DFT results

Within PET-MAD-S 1.6 (machine-learned potential), Ag4Be2SiGeSe8 in No. 38 (remark: without LO-TO splitting) is found to have a highest zone-center phonon frequency of 513 cm-1. Within PET-OMat-S (machine-learned potential), Zn5Pd2Ba in No. 71 is found to have a shear modulus (Hill average) of 18.04 GPa, a Young's modulus (Hill average) of 46.34 GPa, a Poisson's ratio (Hill average) of 0.285, a longitudinal speed of sound in a polycrystal of 2.953 km/s, a transverse speed of sound in a polycrystal of 1.620 km/s and an elastic Debye temperature of 196.6 K. Sn4CdSe5 in No. 139 was studied in PBEsol, where its volume equals 25.6 Å³/atom. Within PBEsol, SnAuZr6 in No. 200 is found to have a lowest optical phonon at the zone centre (negative if imaginary) of 93.04 cm⁻¹. Within SevenNet-0 (machine-learned potential), Cr3Nb2 in No. 139 is found to have a formation energy of 0.07 eV/atom. FeTiSi in No. 194 was studied in PET-OMat-S (machine-learned potential), where its bulk modulus equals 158 GPa. NbTi3SiC2 in No. 63 was studied in PET-MAD-S 1.6 (machine-learned potential), where its lowest optical phonon at the zone centre (negative if imaginary) equals 126.2 cm⁻¹. In8CoY2 in No. 123 was studied in PET-OMat-S (machine-learned potential), where its volume equals 23.6 Å³/atom. Within rSCAN, InPtMnTi in No. 216 (remark: doubtful) is found to have a density of states within about 0.2 eV of the Fermi level of 1.155 states/eV per atom, a mean Fermi velocity of 2.699 10⁵ m/s, a spin polarisation near the Fermi level of -58.27 % and a largest spin moment on one atom of 3.500 μB. MnCr2ZrO8 in No. 8 was studied in r2SCAN, where its mean distance from the Zr site to its 6 nearest neighbours equals 2.062 Å. Au2Si in No. 225 was studied in BLYP, where its volume equals 20.1 Å³/atom. Within HSE06, AuAg2RbS2 in No. 12 (C2/m order with 33% unlike pairs) is found to have an energy relative to the C2/m order with 67% unlike pairs of 6.827 meV/atom. Within r2SCAN, Sc4PAsBi2 in No. 10 (P2/m order with 46% unlike pairs) is found to have a lattice constant a of 6.898 Å, a lattice constant b of 3.985 Å, a lattice constant c of 7.123 Å, a density of 6.307 g/cm³ and a mean distance to the nearest neighbour of 2.783 Å. GaCo3 in No. 221 was studied in PBEsol, where its net magnetic moment equals 0.98 μB/atom. VRbOI4 in No. 12 was studied in r2SCAN+D3(BJ), where its net magnetic moment equals 0.16 μB/atom. Within RPA@PBEsol, Ni2Pt3Fe in No. 1 (Cm order) (remark: doubtful: it includes the strain energy of another functional's geometry) is found to have an energy relative to the C2/m order of -3.307 meV/atom.